Simulation summary

[hybrid DFT (HSE06)] α-Al2O3 [R-3c], Y_Al-C_O, charge +1, spin 1/2, about C1 symmetry, nucleus: Y with 6 O at 2.06 to 3.06 Å and 1 C at 2.49 Å, part of the defect, 2.49 Å from the atom with the most spin (remark: a lower, rearranged state exists; the isotropic part lacks core polarization): ⁸⁹Y principal hyperfine coupling constant (smallest in magnitude) = -18.1 MHz, ⁸⁹Y principal hyperfine coupling constant (intermediate in magnitude) = -18.7 MHz, largest-magnitude principal component of A(⁸⁹Y) = -32.3 MHz
[hybrid DFT (HSE06)] cubic Y2O3 [Ia-3], H_i-Hf_Y, charge +1, spin 1/2, on the Y site with 6 O at a mean 2.28 Å, about C1 symmetry, nucleus: Y with 6 O at 2.26 to 2.33 Å and 1 H at 2.41 Å, 2.41 Å from the atom with the most spin (remark: this charge is never the stable one; the isotropic part lacks core polarization): ⁸⁹Y principal hyperfine coupling constant (smallest in magnitude) = 8.49 MHz, ⁸⁹Y principal hyperfine coupling constant (intermediate in magnitude) = 8.99 MHz, largest-magnitude principal component of A(⁸⁹Y) = 9.09 MHz